{"formula": "F_O in amorphous In-Ga-Zn-O (In:Ga:Zn = 2:1:3)", "case": "O site originally coordinated by Ga (1.89 Å) and two In (2.09 and 2.19 Å)", "xc": "HSE06 (relaxed in HSE06)", "remark": "a learned potential made the glass; not checked against measurements; one site in one model; may include the glass's own relaxation; includes a lasting rearrangement of the glass", "(−1/+1) CTL below the CBM [eV]": -1.35}
{"formula": "Ni impurity at the hcp Ru (10-11)[1-210] symmetric tilt GB", "case": "replacing Ru, 7.6 solute atoms per nm²", "xc": "LAK + Landauer transport", "remark": "the same calculation in r2SCAN missed its lab check on pure metals' clean boundaries; may not be converged", "solute-induced increase in specific grain boundary resistance [fΩ m²]": 0.076, "ASR (area-specific resistance) [fΩ m²]": 0.364, "mean reflection coefficient for electrons [%]": 37.2, "specific Landauer conductance (per unit area) [×10¹⁵ S/m²]": 1.022}